Computed values

SrRhPdSn2 (P4/nmm) by r²SCAN -> density of electronic states at ε_F 0.39 per eV per atom
Mg3Sc2TaN6 (C2/m) by r²SCAN -> density of electronic states at ε_F 0.28 per eV per atom
NbNiRuGa (I-4m2) by r²SCAN -> density of electronic states at ε_F 0.19 per eV per atom
LaZn11Ga (C2/m) by r²SCAN -> density of electronic states at ε_F 0.23 per eV per atom
Au7Zn2 (P-3m1) by r²SCAN -> density of electronic states at ε_F 0.28 per eV per atom
Rh4PtZn5 (P4/mmm) by r²SCAN -> density of electronic states at ε_F 0.37 per eV per atom
BiCu2Te2 (P63/mmc) by r2SCAN+rVV10 -> density of electronic states at ε_F 0.32 per eV per atom
Ba2PdGe3 (Fmmm) by r²SCAN -> density of electronic states at ε_F 0.54 per eV per atom